Simulation summary

compound & system & method & remark & result \\
\hline
CCHNC on the Co/Si-terminated (100) surface of CoSi & - & r²SCAN+rVV10//rev-vdW-DF2 & the same calculation in rev-vdW-DF2 missed its lab check; the slab's lower magnetic state isn't used & formation energy referenced to gas-phase CH$_{4}$, NH$_{3}$ and H$_{2}$ 5.72 eV \\
reaction Si(CF$_{3}$)Cl$_{3}$(g) + e⁻ → Si(CF$_{3}$)Cl$_{2}$⁺(g) + Cl⁻(g) + e⁻ & - & B2GP-PLYP-D3(BJ)//ωB97X-D3(BJ) & not checked against measurements & E$_{th}$ (thermochemical, 0 K) 9.38 eV \\
perovskite-type SrTiO$_{3}$ in which barium replaces 1 of the strontium atoms in 4 formula units & stress-free, space group Pm, pseudocubic axes a ≤ b ≤ c & r²SCAN+rVV10 & not checked against measurements; a lower form of the perovskite cell exists; omits the quantum motion that keeps real SrTiO3 non-polar; includes local shifts around the defects & polar displacement parallel to a averaged over titanium sites 0.038 Å; average Ti polar off-centering along b 0.064 Å; avg. Ti polar shift ∥ c 0.064 Å \\
hydrogen interstitial defect in amorphous In-Ga-Zn oxide of metal composition In:Ga:Zn = 4:1:1 & - & DD-PBE0 & a learned potential made the glass; leaves out levels buried in the valence band & σ of the occupied KS level of H over sites, charge -1 0.12 eV \\
antiphase boundary on (0 1 1) with displacement vector 1/2[1 0 0] in fluorite NiSi2 & - & PBEsol + Landauer transport & the same calculation in r2SCAN missed its lab check on pure metals' clean boundaries & resistance–area product (RA) 0.765 fΩ m²; mean electron reflectivity 30.6 %; Landauer–Büttiker conductance per unit area 0.3993 ×10¹⁵ S/m² \\
vacant O site in low-density amorphous InGaZnO$_{4}$ (mass density 5.24 g/cm³) & averaged over the O sites of 2 Ga + 2 Zn type & r2SCAN & a learned potential made the glass; not checked against measurements & ΔE$_{site}$ relative to the average oxygen site (charge +2) 0.37 eV \\
Co_4 on clean monoclinic HfO$_{2}$($\bar{1}$11) & most stable configuration found, no reaction with the surface & PBEsol & the same calculation in r2SCAN+rVV10 missed its lab check & per-atom energy with the bulk metal as zero 2.06 eV; average binding energy per atom of the supported cluster, free-atom reference (positive = bound) 3.76 eV; ΔE of fission into supported clusters of size 2 and 2 2.48 eV \\
cubic rocksalt (B1) AlN with 33.3% indium substitution on the cation sublattice & relaxed lattice parameters and positions (zero stress), one Al$_{32}$In$_{16}$N$_{48}$ SQS, no configurational averaging & r²SCAN+rVV10 & - & volume per cation 19.63 Å^3 \\
otherwise hydrogen-terminated Si(001) 2x1 surface & reaction SiH3CH3(g) → SiH3* + CH3* (dissociative adsorption) at the two atoms of one dimer (bare Ge and bare Ge), 2.36 nm² simulation cell & ωB97M-V//r²SCAN+rVV10 with a CCSD(T) cluster correction & r2SCAN+rVV10 missed its lab check on barriers & activation energy from the adsorbed state 1.54 eV; transition-state energy relative to the separated reactants 1.04 eV; reverse activation energy 2.90 eV; overall barrier height, largest energy difference between any state and a later, higher one 1.54 eV \\
CH$_{2}$CHCCH on a tetragonal MoSi$_{2}$(110) surface terminated by both Mo and Si atoms & - & rev-vdW-DF2 & this method missed its lab check & ΔE$_{ads}$ (negative for stable adsorption) -3.42 eV; energy of formation from CH$_{4}$(g) and H$_{2}$(g) 3.48 eV \\
single Ru adatom at an A step (with a square microfacet), with Sn in every third site of its edge, of Ru(0001) & - & transition-state theory on r²SCAN+rVV10 with PBEsol's prefactor & this method missed its lab check on barriers; the adatom is metastable, as it's lower once it enters or rearranges the surface; functionals disagree on its spin; the slab's magnetism may be an artefact; the added element's arrangement is assumed; the prefactor is assumed, and may be tenfold off & step-edge exchange rate per path for adatom descent at 25 °C 390000 s⁻¹; step-edge exchange rate per path for adatom descent at 100 °C 9.7e+06 s⁻¹; step-edge exchange rate per path for adatom descent at 250 °C 3.7e+08 s⁻¹; step-edge exchange rate per path for adatom descent at 400 °C 2.8e+09 s⁻¹ \\
amorphous SiO$_{2}$ slab bearing 4.1 OH per square nanometer of surface & band of the bend of OH bonded to Si (mixed with the Si-O stretch of OH bonded to Si; motion of the slab's own bonds; the 3rd highest in wavenumber of 3 such; one mode per cell) at the reacting site before the step O-H* + O-SiMe2(NMe2)* → (O)2SiMe2* + HNMe2 (earlier: SiMe2(NMe2)2 binds at O-H and loses NMe2 as HNMe2), slab model with a cell area of 1.5 nm² & PBEsol & not checked against measurements; one small patch, and a learned potential made the glass & IR band intensity per simulation cell (electric field along the surface normal) 0.1 km/mol \\
4H-SiC(0001) surface with each topmost Si atom terminated by one F atom & etch step (*C)3SiF + HF(g) → (*C)2SiF2 + *CH (HF breaking the Si-C back bond), lateral cell size: 0.98 nm² & rev-vdW-DF2//r²SCAN+rVV10 & not checked against measurements; on the hexagonally stacked one of this polytype's two terraces & ΔE$_{ads}$ prior to reaction (< 0 when bound) -0.07 eV; reaction energy from separated reactants to product 1.31 eV \\
amorphous In-Ga-Zn oxide (In:Ga:Zn = 1:1:2) & O atom (bonded to 3 In and 1 Zn; 3.52 Å from the defect) at an O vacancy (charge +2; the missing O was bonded to 2 In and 2 Zn; nearest metals In at 2.0 Å, Zn at 2.4 Å, In at 2.5 Å, Zn at 3.2 Å and Zn at 3.3 Å) & LAK on r²SCAN geometries & such values missed their lab check; a learned potential made the glass; includes a lasting rearrangement of the glass & oxygen-17 quadrupolar coupling C_Q -2.31 MHz \\
supported Ni_3 cluster on bare c-TaN(100) with a distorted substrate & lowest-energy 2D structure, lying flat & PBEsol & a soft, vacancy-free slab, unlike the real crystal & shortest Ni-Ni distance in the cluster 2.42 Å; shortest bond length to surface N 1.81 Å; cluster charge by Bader (QTAIM) partitioning -0.45 e; Σm_Hirshfeld over the cluster atoms (spin only) 0.0 Bohr magnetons; cluster–support adhesion energy, E$_{adh}$ (gas-phase cluster fixed in the adsorbed geometry as reference, positive for binding) 8.79 eV \\
gaseous Ir(NH3) & name: ammineiridium & ωB97X-D3(BJ) & - & vibrational zero-point energy 1.055 eV; lowest harmonic vibrational frequency 532 cm-1; maximum harmonic wavenumber ν̃_max 3552 cm-1 \\